{"compound": "Y2MgPdO6 (yttrium magnesium palladium oxide)", "space_group": "#14", "method": "HSE06", "electronic permittivity": 4.80, "refractive index": 2.19, "birefringence": 0.047, "reflectance below the gap": 0.139, "electronic polarisability [Å³ per formula unit]": 15.2}
{"compound": "monoclinic terbium oxide hydroxide", "method": "HSE06", "electronic permittivity": 3.37, "refractive index": 1.84, "birefringence": 0.062, "reflectance below the gap": 0.087, "electronic polarisability [Å³ per formula unit]": 4.72}
{"compound": "AgLa3SiS7", "space_group": "#173", "method": "r²SCAN", "remark": "signs depend on the cell's orientation", "electrons' part of the Pockels coefficient (r33) [pm/V]": -0.07, "electrons' part of the Pockels coefficient (r51) [pm/V]": -0.23, "electrons' part of the Pockels coefficient (r13) [pm/V]": -0.22, "electrons' part of the Pockels coefficient (r41) [pm/V]": 0.00}
{"compound": "SnGa4Sb2Te", "space_group": "#121", "system": "conduction electrons", "method": "HSE06 + SOC", "highest power factor over relaxation time (300 K) [×10¹⁰ W/(m K² s)]": 11, "highest power factor over relaxation time (600 K) [×10¹⁰ W/(m K² s)]": 36, "highest power factor over relaxation time (900 K) [×10¹⁰ W/(m K² s)]": 74}
{"compound": "Ca4Hf4O11 (calcium hafnium oxide)", "space_group": "#6", "method": "r²SCAN", "energy above hull [meV/atom]": 68, "cohesive energy [eV/atom]": 6.89, "density [g/cm³]": 6.86, "formation energy with spin-orbit coupling [eV/atom]": -3.465}
{"compound": "Rh2Te2IBr", "space_group": "#8", "method": "r2SCAN+rVV10", "rms displacement along one axis at 0 K (Rh) [Å]": 0.036, "rms displacement along one axis at 0 K (Te) [Å]": 0.036, "rms displacement along one axis at 0 K (I) [Å]": 0.039, "rms displacement along one axis at 0 K (Br) [Å]": 0.046}
{"compound": "BaBi2O6 (barium bismuth oxide)", "space_group": "#70", "system": "conduction electrons", "method": "r2SCAN + SOC", "Seebeck coefficient at 300 K (doping 1e+18 per cm³) [μV/K]": -396, "Seebeck coefficient at 300 K (doping 1e+19 per cm³) [μV/K]": -207, "Seebeck coefficient at 300 K (doping 1e+20 per cm³) [μV/K]": -66}
{"compound": "Ca3CuIrO6", "space_group": "C2/c", "system": "at 300 K", "method": "r²SCAN", "cubic forces at classical thermal displacements percent of harmonic": 16, "four phonon percent of heat carrying phonons scattering": 9, "tunnelling percent of conductivity": 17}